AgAuCdGeTe₄ (space group I-4) / PBEsol+D3(BJ) (remark: doubtful: it includes the strain energy of another functional's geometry) / mixing energy relative to Ag₂CdGeTe₄ and Au₂CdGeTe₄ in the I-4 structure: -11.29 meV/atom